{"compound": "CdCON2H4Cl2", "space_group": "No. 2", "system": "point defect Va_Cl, 2i position, fractional coordinates 0.29, 0.5, 0.68", "method": "DFT-HSE06", "transition level ε(+/−) measured from the VBM [eV]": 3.26, "transition level ε(+/−) measured down from the CBM [eV]": 1.99}